First-principles data

Task: estimate the DFT-PBEsol result for V_{S}⁰ in a sheet of tungsten disulfide (WS2) (36-site supercell, μ_S at the S-rich limit) (remark: doubtful: it includes the strain energy of another functional's geometry).
Answer: energy of formation 3.23 eV

Q: What does DFT-PBEsol give for trigonal SnSi2Ge3(11-20) (P3m1) (H-capped slab of thickness 6.1 Å) (remark: doubtful: it includes the strain energy of another functional's geometry)?
A: The surface energy γ relative to the bulk crystal and gas-phase H2 is 0.206 J/m^2.

Q: What does DFT-PBEsol give for V_{Al}⁰ in cubic aluminum phosphide (AlP) (Pa-3) (32-site supercell, μ_Al at the Al-rich limit)?
A: The energy of formation is 3.55 eV.

Task: estimate the vdW-DF result for a neutral B interstitial in WMo3N4 (P-6m2) (32-atom cell, from the pure elements) (remark: doubtful: it includes the strain energy of another functional's geometry).
Answer: energy of formation 5.94 eV

Task: estimate the PBE+rVV10L result for V_{Se}⁰ (next to 3 Nb) in hexagonal NbMoSe4 (P-6m2) (24-site supercell).
Answer: DOS within ~0.4 eV of E_F 0.280 states/eV per atom

Q: What does MACE-MPA-0 (machine-learned potential) give for rhombohedral AlIn3O6 (R3)?
A: The elastic constant C44 is 71.91 GPa, the ω_max(Γ) of the simulation cell is 606.7 1/cm, the Poisson's ratio from the Hill-averaged bulk and shear moduli is 0.301, the aggregate compressional wave velocity V_P is 6.383 km/s, the isotropic aggregate V_S is 3.403 km/s and the Debye temperature Θ_D from the average sound velocity is 495.8 K.

Task: estimate the optB88-vdW result for a (10-10) surface slab of PtSn (thickness t ≈ 7 Å).
Answer: DOS within ~0.2 eV of E_F 0.675 states/eV per atom

Task: estimate the DFT-HSE06 result for P_{Se} (next to 3 Hf) in trigonal HfTiS2Se2 (P3m1) (1 of 8 replaced).
Answer: calculated largest energy gap near the Fermi level 0.380 eV and calculated E_LUMO − E_HOMO 0.000 eV